First-principles data

Calculations on BSb<sub>3</sub>N in P-3, trigonal with r2SCAN, from the optical spectrum yield a plasma energy of the free electrons of 1.10 eV. With HSE06 with spin-orbit coupling, we obtain for K<sub>2</sub>CdBr<sub>2</sub>Cl<sub>2</sub> in Ama2, orthorhombic a share of the conduction edge's spins on one axis in HSE06 of 57 %, a spin splitting at the conduction edge in HSE06 of 0.000 meV, a band gap with spin-orbit coupling in HSE06 of 4.83 eV, a spin splitting at the valence edge in HSE06 of 0.000 meV, a linear coefficient of the valence edge's spin splitting in HSE06 of 0.01 eV Å and a linear coefficient of the conduction edge's spin splitting in HSE06 of 0.05 eV Å. With DFT (r2SCAN), we obtain for Hf2TaCo20B6 in Fm-3m a density of 9.98 g/cm³, an energy above competing phases of 60 meV/atom, a cohesive energy of 5.50 eV/atom and a states at Fermi level of 0.64 per eV per atom. With r2SCAN+U, we obtain for iron(III) fluoride (FeF<sub>3</sub>) in P6<sub>3</sub>22, hexagonal a net magnetic moment of 0.00 μB/atom.